Simulation summary

AuPO4 [No. 72] by r2SCAN+rVV10 → static dielectric constant 7
RuRhAs2 [No. 11] by isotropic Eliashberg theory in r2SCAN → superconducting transition temperature from isotropic Eliashberg theory 0.8 K
K2NiF4-type Ba2ZrO4 by DD-r2SCANH with spin-orbit coupling → calculated band gap Eg 5.7 eV
TaSb [No. 187] by GGA-PBEsol → crystal density 12.26 g/cc, total density of states (TDOS) at EF 0.14 per eV per atom
N-phase NaNbO3 by r2SCAN+rVV10, an upper bound → energy gain from the polar distortion 9.6 meV atom⁻¹, energy barrier for polarization reversal 9.6 meV atom⁻¹
ZrSn2O6 [No. 136] by r2SCAN meta-GGA → mean atomic volume 12 A^3/atom
LaRu2P2 [No. 139] by r2SCAN meta-GGA → transport spin polarisation Pt (negative for minority spin) 0.0 %
anatase TiO2 by vdW-DF3-opt2 → heat of formation -3.3 eV per atom [experiment: formation enthalpy -224.6 kcal/mol, or -3.247 eV/atom (anatase, 298 K)]